DFT results

Compound, Symmetry, System, Theory, Density of states within about 0.4 eV of the Fermi level [states/eV per atom]
intermetallic CoAl₃, P4/mmm, "gold on the cobalt site (Au_{Co}), substituted fraction x = 1/8", r2SCAN+rVV10, 0.421
Hf2ZrC3, P-3m1, -, DFT-LDA, 0.151
Ga₂NP, P3m1, "carbon on the nitrogen site (C_{N}), 25% C doping", GGA-PBEsol, 0.113
titanium molybdenum palladium silicide (TiMoPd₂Si₄), P4/mmm, -, GGA-PBE, 0.497
titanium tantalum niobium carbide (TiTaNb₂C₄), P4mm, "neutral carbon vacancy (V_{C}) (next to 5 Nb and 1 Ti), supercell of 32 atoms", r²SCAN, 0.323
intermetallic Ni₂Al₅, P6₃/mmc, "neutral nitrogen at an interstitial site (Nᵢ), supercell of 28 atoms", r²SCAN, 0.316
ordered Al₀.₇₅In₀.₂₅, I4/mmm, "lead on the aluminum site (Pb_{Al}) (site 2 of 2), substituted fraction x = 1/24", r²SCAN, 0.407
HfZrTiN3, P3m1, "neutral Hf vacancy, 24-atom cell", DFT-LDA, 0.313
CIn₂La₆O, P4/mmm, "selenium on the oxygen site (Se_{O}), substituted fraction x = 1/4", GGA-PBE, 0.681
silver tantalum antimonide (AgTa₂Sb₃), P4̄m2, "neutral silver vacancy (V_{Ag}), supercell of 24 atoms", GGA-PBEsol, 0.555
AsNbSi, P4/nmm, "bismuth on the arsenic site (Bi_{As}), substituted fraction x = 1/8", GGA-PBEsol, 0.250
Ge₃SiSn₂, P3m1, "phosphorus on the germanium site (P_{Ge}) (next to 1 Si and 3 Sn), substituted fraction x = 1/12", DFT-LDA, 0.144